Simulation summary

LDA predicts that perovskite NaTaO3 ((001) film at 0% biaxial strain, space group Pnma, pseudocubic axes a ≤ b) (remark: the same calculation in r2SCAN+rVV10 missed its lab check; r2SCAN+rVV10 missed a lab check of how strain shifts anatase's soft mode; the soft mode is very sensitive to the pseudopotentials) has a fractional soft-mode contribution to ε<sub>ion</sub> along a of 0.74 and a soft-mode share of the c-axis lattice permittivity of 0.73.